LAK on r2SCAN geometries run on amorphous InGaZnO4 (cooled at 3 K/ps), Ga atom (bonded to 5 O; 3.42 Å from the defect) at an O vacancy (charge 0; the missing O was bonded to 1 In, 1 Ga and 2 Zn; nearest metals Zn at 1.7 Å, Ga at 1.8 Å, Zn at 2.3 Å, In at 2.4 Å and Zn at 2.9 Å) (remark: such values missed their lab check; a learned potential made the glass) finished: ⁷¹Ga quadrupolar coupling constant C_Q = -5.3 MHz
LAK on r2SCAN geometries run on am-Ga2O3, Ga atom (bonded to 5 O; to 4 O without the defect; 3.34 Å from the defect) at an O vacancy holding one H (charge -1; as H on metal; the missing O was bonded to 3 Ga; nearest metals Ga at 1.6 Å, Ga at 1.6 Å, Ga at 2.1 Å, Ga at 3.3 Å and Ga at 3.4 Å) (remark: such values missed their lab check; a learned potential made the glass; metals trap two of the electrons, and in HSE06 such forms are almost never as stable as charge +1) finished: ⁷¹Ga quadrupolar coupling constant C_Q = 11.3 MHz
HSE06 on r2SCAN geometries run on amorphous 1:3:2 indium-gallium-zinc oxide, Ga atom (bonded to 4 O; 3.88 Å from the defect) at an O vacancy (charge +2; the missing O was bonded to 1 In, 1 Ga and 2 Zn; nearest metals In at 2.4 Å, Zn at 2.5 Å, Zn at 2.8 Å, Ga at 3.0 Å and Ga at 3.3 Å) (remark: such values missed their lab check; a learned potential made the glass) finished: ⁷¹Ga quadrupolar coupling constant C_Q = 20.2 MHz